DFT (LDA) predicts that ordered Zr₀.₅Hf₀.₂₅Ti₀.₂₅O₂ [P1] (+1% biaxial strain in the (100) plane) (remark: doubtful) has a hole effective mass (harmonic mean over directions) of 2.473 m0.
DFT (PBE) predicts that Li2SbNbO6 [R-3] (-1% uniaxial strain along [11-20]) (remark: doubtful) has a hole effective mass (harmonic mean over directions) of 2.241 m0.
LAK predicts that cubic cesium silver antimony bromide has a hole effective mass (harmonic mean over directions) of 0.364 m0.
DFT (LDA) predicts that barium hydride iodide [P4/nmm] (+1.12% shear strain between [100] and [001]) has a hole effective mass (harmonic mean over directions) of 0.651 m0, a strain energy of 0.211 meV per atom and a shear stress σs of 0.232 GPa.
DFT (PBEsol) gives GeSi7C8 [P3m1] a hole effective mass (harmonic mean over directions) of 0.629 m0.
revPBE+D3(BJ) gives PbSi₃C₄ [Amm2] a hole effective mass (harmonic mean over directions) of 0.385 m0.
DFT (PBE) predicts that ordered In₀.₂₅Ga₀.₂₅Al₀.₅N [Pm] (+2% biaxial strain in the (001) plane) has a hole effective mass (harmonic mean over directions) of 0.528 m0, a strain energy of 9.478 meV per atom and a ⟨σ∥⟩ (tension positive) of 6.227 GPa.
vdW-DF2 predicts that Ti₃SrBa₂O₉ [P-3m1] (-1% uniaxial strain along [11-20]) has a hole effective mass (harmonic mean over directions) of 1.207 m0.
GFN1-xTB (tight binding) predicts that SiGe [Imm2] (-0.8% uniaxial strain along [100]) (remark: doubtful: the gap is so narrow that the bands may be inverted) has a hole effective mass (harmonic mean over directions) of 0.191 m0.
DFT (PBEsol) gives InSc5N6 [P-6m2] a hole effective mass (harmonic mean over directions) of 0.298 m0.
DFT (PBEsol) gives ordered Hf₀.₅Zr₀.₅SiO₄ [I-4m2] (-1.6% uniaxial strain along [100]) a hole effective mass (harmonic mean over directions) of 2.198 m0, a strain energy of 3.565 meV per atom and a longitudinal stress in uniaxial tension (+) or compression (−) of -6.334 GPa.
DFT (r2SCAN) predicts that ordered CuIn₀.₅Ga₀.₅O₂ [P2/m] (remark: doubtful) has a hole effective mass (harmonic mean over directions) of 1.151 m0.
DFT (PBEsol) predicts that a sheet of Bi2Te2Se (+1.6% biaxial strain in its plane) has a hole effective mass (harmonic mean over directions) of 0.574 m0, a strain energy of 3.698 meV per atom and a mean in-plane stress (σxx + σyy)/2 (negative in compression) of 1.169 N/m.
DFT (PBEsol) predicts that ordered Ga₀.₈Al₀.₂P [R3m] (+4.5% shear strain between [11-20] and [1-100]) has a hole effective mass (harmonic mean over directions) of 0.236 m0, a strain energy of 7.156 meV per atom and a shear stress σs of 2.520 GPa.
DFT (PBEsol) predicts that InAlS3 [R-3] has a hole effective mass (harmonic mean over directions) of 0.688 m0.
DFT (LDA) predicts that Pb₃SeO₆ [Cmcm] (remark: doubtful) has a hole effective mass (harmonic mean over directions) of 3.457 m0.
optB88-vdW predicts that Sn₃HfO₈ [I-42m] (at 7.5 GPa) has a hole effective mass (harmonic mean over directions) of 1.603 m0.
DFT (PBE) predicts that α-cristobalite-like carbon dioxide (+0.5% uniaxial strain along [001]) has a hole effective mass (harmonic mean over directions) of 1.465 m0.
PW91 predicts that Zn₂PbSeTe₂ [Imm2] (remark: doubtful) has a hole effective mass (harmonic mean over directions) of 0.370 m0.
DFT (PBEsol) gives HgZn7Te8 [Pm] a hole effective mass (harmonic mean over directions) of 0.168 m0.
DFT (LDA) gives Mg4ZnO5 [I4/m] (+2% biaxial strain in the (001) plane) (remark: doubtful) a hole effective mass (harmonic mean over directions) of 2.524 m0.
DFT (r2SCAN) predicts that WTiLi₂O₆ [P4/mmm] (remark: doubtful) has a hole effective mass (harmonic mean over directions) of 1.445 m0.
DFT (PBE) gives PbFCl-type zirconium oxysulfide (+1.5% biaxial strain in the (001) plane) a hole effective mass (harmonic mean over directions) of 0.469 m0, a strain energy of 5.732 meV per atom and a ⟨σ∥⟩ (tension positive) of 4.436 GPa.
RPBE predicts that Ti₂Ag₅F₁₃ [C2/m] (+0.5% biaxial strain in the (001) plane) (remark: doubtful) has a hole effective mass (harmonic mean over directions) of 4.275 m0.